Crystal, Space group, System, Theory, Theoretical smallest direct gap [eV]
AlGa2P3, Cm, under biaxial strain of +2% in the (010) plane, PBEsol+D3(BJ), 1.373